Simulation summary

Q: What does PBEsol give for orthorhombic Co₃Fe₂Si₃ (Amm2, #38)?
A: The volume is 10 A^3/atom.

Q: What does MACE-MPA-0 (machine-learned potential) give for orthorhombic CoAl₂Nb (Fmmm, #69)?
A: The volume is 15 A^3/atom.